First-principles data

- HgFe2Br8 (C2/m): r2SCAN+U+rVV10 distance between the nearest iron and bromine atoms 2.30 Å, distance between the nearest mercury and bromine atoms 2.80 Å
- orthorhombic Cu3PS2Se2 (Pmn2_1, #31): r2SCAN meta-GGA incompressibility 79 GPa